Computed values

According to MACE-MPA-0 (machine-learned potential), the Sb_Mo defect in MoVSe2Te2 (No. 156) (1 in 4) (remark: doubtful: it includes the strain energy of another functional's geometry) has a ΔE_sub of 3.00 eV. According to SevenNet-l3i5 (machine-learned potential), the Ge_As defect (8-fold site) in CsMg4As3 (No. 123) (1 in 12) has a ΔE_sub of 0.98 eV. According to PET-MAD-S 1.6 (machine-learned potential), the Hg_Ga defect (12-fold site) in Y7Ga3N2 (No. 10) (1 in 6) has a ΔE_sub of 0.22 eV. At the r2SCAN meta-GGA level, the Ni_Cu defect (site 1 of 2) in orthorhombic Cu3AsS4 (1 in 12) shows a ΔE_sub of 0.36 eV. According to r2SCAN+SOC, the C_B defect in Mg2Sc2Ir4B (No. 139) (1 in 4) (remark: doubtful: it includes the strain energy of another functional's geometry) has a ΔE_sub of 1.51 eV. According to MACE-MPA-0 (machine-learned potential), the As_P defect in BaMnFeP2 (No. 119) (1 in 10) has a ΔE_sub of 0.59 eV. According to SevenNet-l3i5 (machine-learned potential), the Pt_Nb defect in D022 NbAl3 (No. 139) (1 in 9) has a ΔE_sub of 0.11 eV. At the AM05 level, the Y_Ru defect in orthorhombic RuB2 (1 in 8) (remark: doubtful: it includes the strain energy of another functional's geometry) shows a ΔE_sub of 3.31 eV. According to GGA-PBEsol, the Sc_Ca defect (8-fold site) in Ca4MgAg5 (No. 123) (1 in 16) has a ΔE_sub of 0.08 eV. At the r2SCAN+SOC level, the Mo_Ta defect in TaNb2W5 (No. 139) (1 in 4) shows a ΔE_sub of 0.09 eV. According to PET-MAD-S 1.6 (machine-learned potential), the Sb_Te defect in Sc2GeTe (No. 160) (1 in 7) has a ΔE_sub of 1.02 eV. According to r2SCAN-L, the Se_Sb defect (site 3 of 4) in InAl5As2Sb4 (No. 156) (1 in 12) (remark: doubtful: it includes the strain energy of another functional's geometry) has a ΔE_sub of -0.06 eV. According to HSE06 hybrid DFT, the P_N defect in theta-TaN (1 in 18) (remark: doubtful: it includes the strain energy of another functional's geometry) has a ΔE_sub of 3.01 eV. At the vdW-DF3-opt1 level, the Na_Hf defect in rock salt HfC (1 in 16) shows a ΔE_sub of 7.19 eV. At the PET-OMat-S (machine-learned potential) level, the Se_Ga defect in TlSe-type In0.5Ga0.5Te (No. 140) (1 in 8) shows a ΔE_sub of 1.78 eV. According to GGA-PBEsol, the Gd_Sr defect in tetragonal SrTiO3 (1 in 8) has a ΔE_sub of -0.58 eV.